r2SCAN with semicore states gives an O atom (bonded to 3 In at 2.05 to 2.15 Å) in InGaZnO4 (amorphous, low density, 4.75 g/cm³) (undefected host, quenched structure no. 6) (remark: such values missed their lab check; a learned potential made the glass) a quadrupole coupling C_Q of ¹⁷O of 5.31 MHz.